First-principles data

| crystal | symmetry | functional | volume [Å³ per atom] |
|---|---|---|---|
| hexagonal MgPbSeTe | P6₃mc | SG4 | 31 |
| orthorhombic IrTiHf | Imma | PET-OMat-S (machine-learned potential) | 17 |